Simulation summary

Formula  Symmetry  Functional  Remark  Hole effective mass mh* harmonically averaged over directions [mₑ]
AlCd2NO2  Cmc21, #36  DFT-PBEsol  doubtful  2.276